Simulation summary

| Compound | Symmetry | System | Method | Result |
|---|---|---|---|---|
| LiMgIn2 | No. 123 | wavelength: 225, thickness: 10 | r2SCAN, from the optical spectrum | conduction-electron plasma energy 8.16 eV |
| titanium arsenide | No. 194 | - | r2SCAN | electron-phonon resistivity at 300 K 36.6 μΩ cm |
| NiAlSi2 | No. 156 | - | a learned potential, at 300 K with vibrations, on a structure that the potential relaxed and DFT didn't | V(300 K) from an ML potential including phonons 15.50 Å3/atom |
| ScPd3Ag | No. 8 | - | PBEsol | E_f -0.55 eV atom⁻¹ |